Computed values

Crystal  Symmetry  Case  Method  Remark  Result
reaction Rh(EtCp)(cod)* → Rh(EtCp)* + cod* on Rh(211) precovered with 11.2 H per nm²  -  1.78 nm² cell, cod: 1,5-cyclooctadiene  r²SCAN+rVV10//rev-vdW-DF2  the same calculation in rev-vdW-DF2 missed its lab check on clean surfaces' barriers; an adsorbate's ring lies on the surface, and has nearly left its metal; the barrier may be too high, as the path starts above the reactants' lowest state; a lower path, on which other bonds change too, may exist; DFT didn't follow the whole path; the slab's lower magnetic state isn't used  activation barrier from the adsorbed reactant 1.52 eV
distorted cubic TaN(100) without adsorbates  -  surface Ta atom (bonded to 5 N, and to N of the adsorbate; 0.6 Å below the adsorbate-free surface's top heavy atom; one of 3 alike) beside reacted Sn(NMe2)4 (split into C6H18N3Sn (on Ta) and C2H6N (on Ta)), θ = 0.65 nm⁻²  r²SCAN ΔSCF on r²SCAN+rVV10 geometries  its lab check passed, but had no case like this; the thin slab distorts; the surface is metastable, as it has a lower form; the slab is probably too thin, so it may be 0.4 eV off; its calibration, in a metal, may not carry over; other products may be lower  core-level Ta 4f7/2 binding energy (from the Fermi level, calibrated to one measured line) 24.02 eV
H interstitial in amorphous In-Nb-O (In:Nb = 5:1)  -  site mean, E_F set to the CBM, μ = ½E(H2)  HSE06 (relaxed in HSE06)  a learned potential made the glass; not checked against measurements; single trapped electrons weren't searched, and may be lower in hybrids  formation energy (charge +1) -0.60 eV; formation energy (charge -1, counting only the hydride at -1) 0.94 eV
a-Ti30W45N25  -  prepared by the melt-quenching technique  LDA on PBEsol geometries  its elements have begun to separate, so it may depend on the cell's size; a learned potential made the glass  density of states at the Fermi level 0.61 states/(eV atom)
a free-standing (100) film of 6 cation layers cut from polar orthorhombic (Pca21) HfO2  -  polar axis c, 1×2 cell, bare, doped with 2 Dy for Hf and 1 O vacancy per 51 Å² cell, dopants in the outermost cation layer  one-shot HSE06 on r²SCAN+rVV10 orbitals and geometries  the same calculation in r2SCAN+rVV10 missed its lab check; the doped film is only metastable; the doped film is only metastable with the dopants in the middle; includes a rearrangement of a face with the dopants in the middle  segregation energy from the film's middle (negative if favorable) -0.528 eV per Dy
hydroxylated (-111) face of monoclinic-phase HfO2 bearing 2.3 terminal and 2.3 bridging OH groups per square nanometer  -  C atom (in C8H19HfO3; bonded to O and 3 C; one of 2 alike) of the adsorbed product of the step O-Hf(OtBu)3* + H2O → O-Hf(OH)(OtBu)2* + tBuOH (earlier: Hf(OtBu)4 binds at O-H and loses OtBu as tBuOH), θ = 0.76 nm⁻²  r²SCAN ΔSCF on r²SCAN+rVV10 geometries  its lab check passed, but had no case like this; the product may have lower forms  core-level C 1s binding energy (from the vacuum level of the adsorbate-free surface, calibrated to one measured line) 291.94 eV
amorphous mixed oxide of indium, gallium and zinc in the atomic proportions 1:3:6  -  O atom (bonded to 1 Ga and 2 Zn at 1.80 to 1.99 Å), quenched, defect-free, sample ID 7  DFT-r2SCAN  such values missed their lab check; a learned potential made the glass  quadrupole coupling C_Q of ¹⁷O 3.61 MHz; field-gradient asymmetry η 0.37
La3Rh4Ge4  Immm  r2SCAN structure, axes a < b < c  PBEsol + Boltzmann transport with a constant relaxation time  the same calculation in r2SCAN missed its lab check on Hall coefficients for a constant mean free path; so anisotropic that a polycrystal's value can lie far from the mean  ordinary weak-field Hall coefficient at 295 K (negative if electron-like) (field along a) 11.6 ×10⁻¹⁰ m³/C; ordinary weak-field Hall coefficient at 295 K (negative if electron-like) (field along b) -0.097 ×10⁻¹⁰ m³/C; ordinary weak-field Hall coefficient at 295 K (negative if electron-like) (field along c) -3.52 ×10⁻¹⁰ m³/C; ordinary weak-field Hall coefficient at 295 K (negative if electron-like) (averaged over directions) 2.67 ×10⁻¹⁰ m³/C
oxidation of the Ge-H bond of Ge(GeH3)3-H (Ge cluster model) by H2O2(aq) with NH3(aq)  -  concerted oxidation pathway, 3 extra explicit waters, 1 mol L⁻¹ pre-associated etchant  ωB97M-V/SMD//B3LYP-D4  this method missed its lab check; probably too high, as this functional overestimates saddles with a long O-O bond; ωB97M-V's barriers for Ge and SiGe are far above those from measured etch rates  Gibbs energy barrier at 25 °C (largest rise from the reactants or any minimum reached first) 146.7 kJ/mol; log10 of the Eyring rate per bond in s⁻¹ (25 °C, 1 mol/L of preassociated etchant) -12.9
amorphous mixed oxide of indium, gallium and zinc in the atomic proportions 2:1:3  -  O atom (of a hydroxyl; neighbours Zn at 2.05 Å (which has 5 O), Zn at 2.06 Å (5 O), In at 2.21 Å (6 O); H at 0.985 Å; 0.98 Å from the defect) at interstitial H (charge -1; as a hydroxyl; nearest metals In at 2.3 Å, In at 2.5 Å, Zn at 2.5 Å, Zn at 2.6 Å and Zn at 2.7 Å)  HSE06 ΔSCF on r²SCAN geometries  a learned potential made the glass; metals trap two of the electrons, and in HSE06 such forms are almost never as stable as charge +1; without the cell's charged background, about 0.2 eV higher per unit of positive charge  core-level O 1s binding-energy shift (relative to its element's mean in the defect-free film) 0.63 eV
cleavage of CCCC(CF)O* into CCCC(C)O* and F* on the Al/Cu-terminated (101) surface of θ-phase CuAl2  -  -  harmonic transition-state theory on r²SCAN+rVV10//rev-vdW-DF2  the same calculation in rev-vdW-DF2 missed its lab check on barriers; the surface itself rearranges; the barrier may be far too high, as the top wasn't joined to the reactant; no saddle, as the path falls straight to the products  log10 of the forward rate constant in s⁻¹ (200 °C) 8.0; log10 of the forward rate constant in s⁻¹ (300 °C) 8.9; log10 of the forward rate constant in s⁻¹ (400 °C) 9.6
one H2O molecule on free-standing graphene with a four-atom hole (one C and its three neighbours)  -  -  r²SCAN+rVV10  r2SCAN+rVV10 missed its lab check on the few such cases measured  energy relative to the free gas (at the transition state for passing through) 2.77 eV; adsorption energy (in its physisorption well, negative if bound) -0.202 eV
zinc-blende Si0.5Ge0.5  -  complex formed by Sn substituting for Ge and a missing Si atom, an ordered alloy, charge -1, spin 1/2, about Cs symmetry, nucleus: Si with 4 Ge at 2.39 to 2.41 Å, 2.41 Å from the atom with the most spin, mean of 2 alike  DFT-HSE06  sensitive to the k-mesh; the isotropic part lacks core polarization  isotropic ²⁹Si hyperfine coupling a -7.42 MHz; axial ²⁹Si hyperfine coupling b (A∥ = a + 2b) -4.56 MHz
low quartz (SiO2)  -  Os substituting for Si, charge -1, spin 3/2, about C2 symmetry, nucleus: Os with 4 O at 1.93 to 1.94 Å, part of the defect and with the most spin  DFT-HSE06  transition-metal guests' couplings missed their lab check; much of the isotropic part may be the PAW potential's error; the PAW potential made test molecules' isotropic parts too large; the orbital term is left out, and may be large; the isotropic part lacks core polarization; in a test radical the isotropic part was over 25% off the all-electron value  isotropic ¹⁸⁹Os hyperfine coupling a -343 MHz
gaseous MnEt(CO)5⁻  -  doublet, anion of: pentacarbonyl(ethyl)manganese  ωB97X-D3(BJ)  -  zero-point energy 2.903 eV
planar-constrained hexagonal h-GaN with 33.3% of the cations replaced by Lu  -  epitaxially strained to the (0001) plane of the wurtzite phase at 0% biaxial strain, single Ga32Lu16N48 SQS  DFT (LDA)  not checked against measurements  lattice constant a 3.327 Å; lattice constant c 4.936 Å
Ru2Al3  I4/mmm, no. 139  vacancy-mediated Ta diffusion, Al sublattice, paired with V_Al, rich limits at the elemental references or the onset of spontaneous vacancy formation, other compounds not considered  RPBE on r²SCAN geometries  the same calculation in r2SCAN missed its lab check; a lower, disordered structure isn't counted; diffusion in real samples may be far faster  activation energy of diffusion with equilibrium vacancies (Ru-rich) 3.05 eV; activation energy of diffusion with equilibrium vacancies (Al-rich) 4.18 eV
rutile TiO2  P42/mnm  Mg on Ti's site next to interstitial H, charge 0, spin 1/2, about C1 symmetry, nucleus: O with 3 Ti at 1.93 to 1.99 Å, 2.72 Å from the atom with the most spin  r²SCAN on HSE06 geometries  this charge is never the stable one  quadrupole coupling eQVzz/h of ¹⁷O 1.50 MHz; net spin on the atom (in its Voronoi cell) 0.040 electrons
V_Ga near the interface of SiO2 with the (1-100) face of GaN  -  GaN side of interface 2, depth 6.2 Å, 4 N first neighbours  HISS  one site in one model; the same calculation in HSE06 missed its lab check  effective correlation energy U (charge -1) 0.77 eV; effective correlation energy U (charge -2) 0.47 eV
the aqueous cleavage of the Si-N bond of SiF3-NHCH3 (a cluster model of SiCN) by F⁻  -  3 further explicit waters, etchant at 1 mol/L, an alternative to the lowest path found, associative path  PBE0-D3(BJ)/SMD//B3LYP-D4  this method missed its lab check; ωB97M-V's Si-N barriers are far below those from measured etch rates  Gibbs energy barrier at 25 °C (largest rise from the reactants or any minimum reached first) 43.4 kJ/mol
H-terminated Si(110) (one H per surface Si atom)  -  etch step (*Si)(*SiH)2SiH → the surface without it + SiH2(g) (SiH2 leaving, with its neighbour's H), lateral cell size: 1.25 nm²  rev-vdW-DF2//r²SCAN+rVV10  r2SCAN+rVV10 missed its lab check on barriers; a spin crossing wasn't calculated; a structure isn't fully relaxed; for the first to leave a perfect terrace; the products lie above the transition state; the saddle covers only part of the step  activation barrier 2.87 eV
the reaction Zr(CH3CH(CH2)CH3)Cp2Cl* → Zr(CH3C(CH2)CH3)Cp2Cl* + H* on Al-terminated D023-ZrAl3(110)  -  -  r²SCAN+rVV10//rev-vdW-DF2  this method puts whole depositions too far uphill  reaction energy (each species adsorbed separately) 0.02 eV
second transition state in the aqueous oxidation of the Ge-Ge bond of GeH2(OH)-GeH3 (a cluster model of germanium) by H2O2 with HCl  -  3 further explicit waters, etchant at 1 mol/L, its parts already together, multistep oxidation; at this point: H transfer  B3LYP-D4/C-PCM  -  Ge-Ge distance (bond to the leaving group) 2.438 Å; magnitude of the imaginary frequency 450 cm-1
gaseous VCl3(NiPr2)  -  name: trichloro(diisopropylamido)vanadium  ωB97X-D3(BJ)  -  highest Hirshfeld spin population on one Cl atom 0.03; Hirshfeld spin population on the diisopropylamido ligand -0.14